Simulation summary

At the r2SCAN meta-GGA level, Ni at the (10-13)[1-210] symmetric tilt grain boundary in hcp Ru (substituting for Ru 2.3 Å from the boundary plane, one solute atom per 0.67 nm²) (remark: this method missed its lab check) shows a solute segregation energy, referenced to a substitutional site in bulk Ru (negative values favour segregation) of -0.08 eV. According to r2SCAN meta-GGA, Mn at the Ru(0001)/N-terminated wurtzite AlN(000-1) coincidence interface (substituting on the most compressed Ru site, one solute atom per 0.76 nm², matched at 4:3 surface cells, rotated by 30°, AlN strained by 0.5% and 0.5%) (remark: not checked against measurements; an idealized interface, with no sites tried inside the AlN) has a solute segregation energy, referenced to a substitutional site in bulk Ru (negative values favour segregation) of -0.05 eV. At the r2SCAN meta-GGA level, F segregant at the N-terminated Ru(0001)/TiN(111) coincidence interface (substituting on the most open Ru site, one solute atom per 1.01 nm², matched at 16:13 surface cells, rotated by 13.9°, TiN strained by 0.3% and 0.3%) (remark: not checked against measurements; an idealized interface, with no sites tried inside the TiN) shows a solute segregation energy, referenced to a substitutional site in bulk Ru (negative values favour segregation) of -0.63 eV. At the RPBE level, Ta at the coincidence-site interface formed by Ru(0001) and WC-structure TaN(0001) with N termination (one solute atom per 1.01 nm², matched at 16:13 surface cells, rotated by 13.9°, TaN strained by 2.2% and 2.2%) (remark: not checked against measurements; an idealized interface, with no sites tried inside the TaN) shows an impurity segregation energy from substitutional solution in bulk ruthenium, energetically most favourable site (negative if bound) of -1.63 eV. According to r2SCAN meta-GGA, platinum at the coincidence interface joining Ru(0001) to β-Si<sub>3</sub>N<sub>4</sub>(0001) (substituting for Ru 0.9 Å from the interface plane, one solute atom per 1.58 nm², matched at 25:3 surface cells, rotated by 30°, Si3N4 strained by 2.6% and 2.6%) (remark: not checked against measurements; an idealized interface, with no sites tried inside the Si3N4) has a solute segregation energy, referenced to a substitutional site in bulk Ru (negative values favour segregation) of -0.03 eV. At the RPBE level, Cr at the coincidence-site interface formed by Ru(0001) and low (α) quartz SiO<sub>2</sub>(0001) with O termination (one solute atom per 0.82 nm², matched at 13:4 surface cells, rotated by 13.9°, SiO2 strained by -0.9% and -0.9%) (remark: not checked against measurements; an idealized interface, with no sites tried inside the SiO2) shows an impurity segregation energy from substitutional solution in bulk ruthenium, energetically most favourable site (negative if bound) of -1.01 eV. According to RPBE, Zr at the coincidence interface of Ru(0001) with bcc Ta(110) (one solute atom per 0.76 nm², matched at 6:5 surface cells, rotated by 19.5°, Ta strained by 0.2% and -1.8%) (remark: not checked against measurements; an idealized interface, with no sites tried inside the Ta) has an impurity segregation energy from substitutional solution in bulk ruthenium, energetically most favourable site (negative if bound) of -0.27 eV. According to r²SCAN+rVV10, Si at the Ru(0001)/bilayer graphene coincidence interface (substituting for Ru 3.3 Å from the interface plane, one solute atom per 0.82 nm², matched at 13:16 surface cells, rotated by 13.9°, graphene strained by -1% and -1%) (remark: not checked against measurements; an idealized interface, with no sites tried inside the graphene) has a solute segregation energy, referenced to a substitutional site in bulk Ru (negative values favour segregation) of -0.15 eV.